MnFe5P (P4/mmm) by GGA-PBEsol (remark: doubtful; without LO-TO splitting) -> highest optical phonon frequency at Γ 423 cm-1
AgNi7 (No. 123) by r²SCAN -> DOS within ~0.2 eV of E_F 1.146 states/eV per atom, spin polarization near the Fermi level -72.78 %, largest atomic spin magnetic moment 0.800 μB
caesium calcium chloride (No. 127) by GGA-PBEsol -> theoretical electronic band gap 5.39 eV
Sr2HfAlO6 (No. 225) by HSE -> DOS within ~0.2 eV of E_F 0.376 states/eV per atom